We ran r²SCAN on Ba1 Mg2 N4 W1 (P3_121, #152) and found that its electronic permittivity by r2SCAN is 5.06.
We ran r2SCAN+rVV10 on MgCd3Se4 (P-43m) and found that its net magnetic moment is 0.0 μB/atom.
We ran r²SCAN on La1 Mg1 O5 Ta1 (P4/nmm, #129) and found that its bulk modulus is 117 GPa.
We ran G₀W₀@r2SCAN on C1 Hf4 N3 (P4/mmm, #123) (start: r²SCAN) and found that its lifetime of electrons at 2 eV by G0W0 is 8.5 fs, its inelastic mean free path of electrons at 2 eV by G0W0 is 8.1 nm, its lifetime of holes at 2 eV by G0W0 is 9.7 fs, its inelastic mean free path of holes at 2 eV by G0W0 is 7.4 nm and its inelastic mean free path of electrons at 5 eV by G0W0 is 1.2 nm.
When Nb1 O4 Sr2 (I4/mmm, #139) is calculated with r2SCAN+rVV10, the volume is 14 Å³/atom.
We ran r2SCAN+U+rVV10 on Cl6 V1 W1 (P-31m, #162) and found that its volume is 25 Å³/atom.
When Nb1 Ni1 Te5 (Cmcm, #63) is calculated with r2SCAN+rVV10, the density is 7.04 g/cm³, the energy above competing phases is -17 meV/atom, the cohesive energy is 3.83 eV/atom and the states at Fermi level is 0.27 per eV per atom.
When P2 Si1 (Pnma, #62) is calculated with HSE, the net magnetic moment is 0.0 μB/atom.
When Cu3 Dy2 Ni1 Si4 (P-4m2, #115) is calculated with r²SCAN, the formation energy is -0.7 eV/atom.
When Be1 Si1 Sr1 (10-12) (P6_3/mmc, #194) is calculated with r²SCAN, the surface energy is 1.0 J/m2.
When Li1 Mg1 Pt1 (Cmcm, #63) is calculated with r²SCAN, the resistivity at 300 K of a square wire 8 nm wide in r2SCAN is 22.3 μΩ cm.
We ran r2SCAN+U on Mg3 Ni1 O4 (R-3m, #166) and found that its bulk modulus is 178 GPa.
When Ag1 Li15 Mg9 Pd11 Sn12 (P3m1, #156) is calculated with r2SCAN+rVV10, from the Fermi surface, the mean plasma frequency is 5.66 eV.
We ran r²SCAN on Co1 Ga2 (P4/mmm, #123) and found that its volume is 15 Å³/atom.
When Ba1 Cs1 Sb1 (101) (Pnma, #62) is calculated with r²SCAN, the surface energy is 0.3 J/m2.
We ran r²SCAN on As2 Cs4 Ga1 K3 (C2/m, #12) (wavelength: 555, thickness: 200) and found that its least plasma energy over polarisations is 0.29 eV, its ratio of the second-greatest to the greatest of the three principal plasma energies is 0.99, its width of the clear window above the lowest plasmon is 0.70 eV, its reflectance at 555 nm is 8 %, its plasmonic quality −ε1/ε2 at 555 nm is 0.00 and its lightness L* is 34.